Computed values

We ran ωB97M-V/SMD//B3LYP-D4 with no outer waters on [Ni(C10H13N2O8)]− in water (distorted octahedral, triplet, ligand bound by 2 amine N and 4 carboxyl O, protonated at carboxyl O; ligand, in any protonation state: ethylenediaminetetraacetate) and found that its IAO net charge q(Ni) is 1.32 e, its intrinsic atomic orbital charge on the ethylenediaminetetraacetate ligand is -2.32 e, its highest IAO charge on any H atom is 0.441 e and its Ni spin population is 1.72.